Simulation summary

1. triclinic Na4SnO4 (P-1): r2SCAN meta-GGA mean Bader charge on sodium atoms 0.86 e, mean Bader charge on tin atoms 2.24 e, mean Bader charge on oxygen atoms -1.42 e
2. tetragonal Y2RuZn4 (P4/nmm): r2SCAN meta-GGA real part of the dielectric function at 633 nm 2.4, absorptive part ε_2 of the complex permittivity for 633 nm light 31
3. rhombohedral Sc3IrZn8 (R3m): r2SCAN meta-GGA real part of the dielectric function at 633 nm 1.3, absorptive part ε_2 of the complex permittivity for 633 nm light 20
4. tetragonal La2Ir4GaGe3 (P-4m2): r2SCAN meta-GGA La 5d contribution to N(E_F) in states per eV per La atom 0.76, La 4f contribution to N(E_F) in states per eV per La atom 0.10, Ir 5d contribution to N(E_F) in states per eV per Ir atom 0.49, Ga 4s contribution to N(E_F) in states per eV per Ga atom 0.045, Ga 4p contribution to N(E_F) in states per eV per Ga atom 0.53, Ge 4s contribution to N(E_F) in states per eV per Ge atom 0.042
5. ZrNbGe (Pnma): r2SCAN meta-GGA mean Zr Bader volume 15.6 Å^3, mean Nb Bader volume 18.2 Å^3, mean Ge Bader volume 21.9 Å^3
6. monoclinic Ni2V2O7 (P2_1/c): r2SCAN+U m_e* 7.50 mₑ
7. orthorhombic YIrZn2 (Pnma): r2SCAN meta-GGA volume per atom 18.3 Å^3/atom
8. cubic Ca12Bi4N3Se (Im-3m): r2SCAN+rVV10 number of electrons in occupied 4p states per Se atom 5.4, occupied Se 4p band center relative to the Fermi level -5.16 eV
9. orthorhombic VTe3 (Cmcm): r2SCAN+rVV10 mean Bader charge on vanadium atoms 1.10 e, mean Bader charge on tellurium atoms -0.37 e
10. Sr4MgAg3 (Pmm2): r2SCAN meta-GGA absorptive part of the interband relative permittivity at 3 eV 2.9, absorptive part of the interband relative permittivity at 5 eV 2.4
11. orthorhombic La2CuAu (Amm2): r2SCAN meta-GGA mean La Bader volume 25.1 Å^3, mean Cu Bader volume 24.9 Å^3, mean Au Bader volume 31.3 Å^3
12. Ti5AgGa3 (P63/mcm): r2SCAN meta-GGA electronic DOS at the Fermi energy 0.64 per eV per atom